Computed values

- ScAsSe2Te, two-dimensional crystal, lattice parameters set to ScSbSe2Te values: AM05 (remark: doubtful) ionisation energy 5.0 eV
- GaSe, sheet, -1% uniaxial strain along a shortest lattice vector: DFT-PBE ionisation energy 5.8 eV
- MgPbO2, two-dimensional crystal: rSCAN (remark: doubtful) ionisation energy 4.7 eV
- MoTe2, two-dimensional crystal, biaxially strained in plane by +2%: DFT-HSE06 ionisation energy 5.3 eV
- BiSBr, two-dimensional crystal, biaxially strained in plane by +1.5%: DFT-PBEsol ionisation energy 6.7 eV
- PtSeTe, two-dimensional crystal: DFT-PBEsol (remark: doubtful) ionisation energy 5.6 eV
- WSSe, two-dimensional crystal, biaxially strained in plane by +1.5%: DFT-PBE (remark: doubtful) ionisation energy 5.7 eV
- WMoS4, two-dimensional crystal: DFT-PBEsol ionisation energy 5.8 eV
- InGaSSe, two-dimensional crystal, biaxially strained in plane by +1.5%: SCAN ionisation energy 6.3 eV
- Mg2PBr, sheet: RPBE (remark: doubtful) ionisation energy 4.3 eV
- Ga2SeS, sheet: DFT-r2SCAN (remark: doubtful) ionisation energy 6.2 eV
- WS2, two-dimensional crystal: DFT-r2SCAN ionisation energy 5.9 eV
- O3Br, two-dimensional crystal: DFT-r2SCAN ionisation energy 8.5 eV
- PbPS3, two-dimensional crystal, biaxially strained in plane by +2%: DFT-PBE ionisation energy 6.1 eV
- GeSnSe4, two-dimensional crystal, lattice parameters set to ZrSnSe4 values: DFT-PBE ionisation energy 5.9 eV
- SnSSe, two-dimensional crystal: DFT-PBE ionisation energy 6.1 eV
- TlI, two-dimensional crystal, biaxially strained in plane by +1.5%: r2SCAN+rVV10 ionisation energy 5.5 eV
- WSe2, sheet: DFT-PBEsol ionisation energy 5.1 eV
- Bi2Te3, two-dimensional crystal, biaxially strained in plane by +0.5%: DFT-PBE ionisation energy 5.5 eV
- Zr2Se3S, two-dimensional crystal: DFT-PBE ionisation energy 5.8 eV
- SnO2, two-dimensional crystal, uniaxially strained in-plane by +2%, normal to a shortest lattice vector, remaining dimensions unchanged: DFT-PBE ionisation energy 8.2 eV
- ZnGeI6, sheet: DFT (LDA) ionisation energy 6.0 eV
- SnSe, sheet, +0.75% biaxial strain in its plane: HSEsol ionisation energy 4.8 eV